Computed values

Task: estimate the HISS result for the (010) surface of MnFeB2 [Amm2] (8.7 Å film).
Answer: vacuum work function 4.07 eV

Q: What does SG4 give for a MgRuIn$_2$(010) slab [Cmcm, No. 63] (10.5 Å film)?
A: The vacuum work function is 3.10 eV.

Task: estimate the DFT-r2SCAN result for the (110) surface of CaMgAgGa [F-43m] (9.8 Å film).
Answer: vacuum work function 3.12 eV

Task: estimate the DFT-HSE06 result for an Y$_4$Ir$_2$Pd(10-11) slab [R-3m, No. 166] (8.2 Å film).
Answer: vacuum work function 2.72 eV

Task: estimate the DFT-r2SCAN result for the (100) surface of La3Fe2N3P2 [I4/mmm] (7.5 Å film).
Answer: vacuum work function 2.72 eV

Q: What does DFT-r2SCAN give for a Co$_3$Zn$_2$Ge$_2$(0001) slab [R-3m, No. 166] (6.4 Å film)?
A: The vacuum work function is 3.90 eV.

Task: estimate the rev-vdW-DF2 result for a Mg$_3$Pd$_4$Al$_2$(11-20) slab [P-3m1, No. 164] (8.7 Å film).
Answer: vacuum work function 4.37 eV

Q: What does DFT-r2SCAN give for the (110) surface of ScNi2Zn [P4/mmm] (4.4 Å film)?
A: The vacuum work function is 4.01 eV.

Q: What does DFT-r2SCAN give for a MgYNi$_2$Ga$_2$(10-10) slab [P-3m1, No. 164] (3.6 Å film)?
A: The vacuum work function is 4.37 eV.

Q: What does DFT-HSE06 give for a (100) slab of Ti$_6$RuFe (about 11 Å thick ({110} on the underlying tetragonal axes), with Co for the outermost Fe)?
A: The vacuum work function is 4.13 eV.

Q: What does DFT-r2SCAN give for a ZrCrB(001) slab [P4/nmm, No. 129] (13.4 Å film)?
A: The vacuum work function is 3.65 eV.

Task: estimate the DFT-PBEsol result for a BaAuSn(11-20) slab [P6$_3$/mmc, No. 194] (4.7 Å film).
Answer: vacuum work function 3.41 eV